Simulation summary

| Compound | Case | Functional | Remark | log10 of the uptake rate on TiSi2(001) over that on SiO2 at 150 °C | log10 of the uptake rate on TiSi2(001) over that on SiO2 at 250 °C | log10 of the uptake rate on TiSi2(001) over that on SiO2 at 350 °C |
|---|---|---|---|---|---|---|
| clean (001) surface of C54-phase TiSi2 compared with an amorphous SiO2 surface bearing 4.1 OH/nm² | initial uptake of trichloro(cyclopentadienyl)hafnium with no inhibitor, precursor at 10 Pa | transition-state theory on rev-vdW-DF2//r2SCAN+rVV10 (no better than guessing on published processes) | this method missed its lab check on sticking probabilities; first steps on ideal surfaces, not a film's selectivity; one patch of a glass that a learned potential made; the slab has a lower form; this approach missed its lab check on selectivity; uptake on SiO2 may be too low; uptake on TiSi2(001) may be too high | 2.3 | 3.1 | 3.6 |